DFT results

Formula & System & Functional & Remark & Result \\
\hline
gas-phase ligand-transfer reaction between WO$_2$Cl$_2$ and SiH$_3$N(CH$_3$)$_2$ that yields WO$_2$(N(CH$_3$)$_2$)Cl and SiH$_3$Cl & - & transition-state theory with Eckart tunneling on PBE0-D3(BJ)//ωB97X-D3(BJ) & not checked against measurements & log10 of the high-pressure-limit rate constant (cm³ molecule⁻¹ s⁻¹) at 100 °C -17.8; log10 of the high-pressure-limit rate constant (cm³ molecule⁻¹ s⁻¹) at 200 °C -17.5; log10 of the high-pressure-limit rate constant (cm³ molecule⁻¹ s⁻¹) at 300 °C -17.2; log10 of the high-pressure-limit rate constant (cm³ molecule⁻¹ s⁻¹) at 400 °C -17.0 \\
amorphous 2:3:1 indium-gallium-zinc oxide & In atom (bonded to 6 O; 3.97 Å from the defect) at interstitial H (charge +1; as a hydroxyl; nearest metals Ga at 2.4 Å, Zn at 2.8 Å, In at 2.8 Å, In at 3.4 Å and In at 3.5 Å) & DFT (r2SCAN) & such values missed their lab check, which had only other elements; a learned potential made the glass & ¹¹⁵In nuclear quadrupole coupling constant (C_Q) -222 MHz; η$_Q$ 0.81 \\
a-SiO$_2$ slab with 4.1 surface OH per nm² & reaction MoF6 → MoF5* + F* at a full inhibitor layer of (dimethylamino)trimethylsilane (bound by SiMe3(NMe2) + H* → SiC3H9* + C2H7N; 2.8 per nm²), less one molecule per cell,, 1.45 nm² supercell & HSE06-D3(BJ)//r2SCAN+rVV10 & not checked against measurements; one patch of a glass that a learned potential made; the slab has a lower form & reaction energy to the adsorbed products, relative to the separated reactants -0.66 eV \\
gaseous InHI2 & - & PBE0-D3(BJ) & - & magnitude of the dipole moment 1.57 D; HOMO level -7.65 eV; computed HOMO-LUMO energy gap 5.49 eV; ZPE correction to the electronic energy 18.8 kJ/mol; molar entropy under standard conditions of pressure, 298 K 347 J/(mol K); harmonic ν̃ of the most intense IR band 465 cm^-1 \\
bare TiO$_2$-terminated tetragonal SrTiO$_3$(001) & etch step *OH + *OH → *O + H2O(g) (H2O forming from OH and a neighbouring OH; once the site has reacted with 2 HF), 1.21 nm² surface cell & transition-state theory on RPBE//r2SCAN+rVV10 & not checked against measurements; the initial surface may have a lower form; the products lie above the transition state & base-10 logarithm of the rate constant over the barrier, in s⁻¹, at 25 °C 1.0; base-10 logarithm of the rate constant over the barrier, in s⁻¹, at 250 °C 6.1; base-10 logarithm of the rate constant over the barrier, in s⁻¹, at 600 °C 8.7 \\
gas-phase reaction Zr(iBu)(OMe)3 → Zr(OMe)3 + iBu & - & a collision-limit estimate on PBE0-D3(BJ) & not checked against measurements & upper bound on log10(k∞/s⁻¹) at 200 °C -9.7; upper bound on log10(k∞/s⁻¹) at 300 °C -4.4; upper bound on log10(k∞/s⁻¹) at 400 °C -0.7 \\
one Mo atom on free-standing monolayer 1H-WSe2 with a vacancy of one W and three of its Se neighbours (cut from the upper face) & - & r2SCAN+rVV10 & not checked against measurements; a trap on the path costs more to leave; leaving the opening costs more & ΔE‡ for downward passage through the sheet, relative to the landing site on the upper face 1.00 eV; energy barrier for penetration through the sheet from below, measured from the landing site 0.23 eV \\
an O vacancy near the interface of Al2O3 on GaN(0001) & 4.8 Å into the amorphous Al2O3 from interface 1, the Ga face, (0001), of GaN against Al2O3, at a site bonded to 3 Al & hybrid DFT (HSE06) & one site in one model; a metastable level; not converged with the cell's size; this method missed its lab check; includes rebonding & optical (vertical) defect level for charge +1 → 0, referenced to the valence band edge of GaN 3.29 eV; reorganization energy in the final charge state, q = +1 → 0 1.71 eV; optical (vertical) defect level for charge 0 → +1, referenced to the valence band edge of GaN 0.01 eV; reorganization energy in the final charge state, q = 0 → +1 1.56 eV; mass-weighted structural difference between the equilibrium geometries in charge states +1 and 0 4.5 amu^½ Å \\
β-Ga$_2$O$_3$ & N interstitial (N$_{\mathrm{i}}$), charge +2, spin 1/2, about C1 symmetry, nucleus: N with 2 O at 1.30 to 1.35 Å and 1 Ga at 1.98 Å, part of the defect and with the most spin & hybrid DFT (HSE06) & - & isotropic part of the nitrogen-14 hyperfine tensor 44.5 MHz; ¹⁴N anisotropic hyperfine constant b (A∥ = a + 2b) 39.5 MHz; ¹⁴N NQCC 4.97 MHz; quadrupolar asymmetry parameter η$_Q$ 0.40; site spin magnetisation (Voronoi-cell integration) 0.633 electrons; s-orbital spin population in the atom's PAW sphere 0.023 electrons \\
gas-phase dissociative electron attachment e⁻ + ReO(NMe2) → ReO⁻ + NMe2 & - & PBE0-D3(BJ)//ωB97X-D3(BJ) & not checked against measurements & thermochemical threshold E$_{th}$(0 K) 2.38 eV \\
amorphous In-Ga-O with In:Ga = 2:1 & O atom (bonded to 2 In and 1 Ga; 2.92 Å from the defect) at interstitial H (charge -1; as a hydroxyl; nearest metals In at 2.4 Å, In at 2.5 Å, In at 2.6 Å, Ga at 2.8 Å and In at 3.1 Å) & DFT (r2SCAN) & such values missed their lab check; a learned potential made the glass; the structure isn't a minimum in HSE06; it may ionize in a larger cell; metals trap two of the electrons, and in HSE06 such forms are almost never as stable as charge +1 & ¹⁷O C_Q 3.64 MHz; η$_Q$ 0.43 \\
the gas-phase dissociation P(O)H2⁻ → P(O)H + H⁻ & - & ωB97M-V//ωB97X-D3(BJ) & not checked against measurements & dissociation energy D_0 3.10 eV \\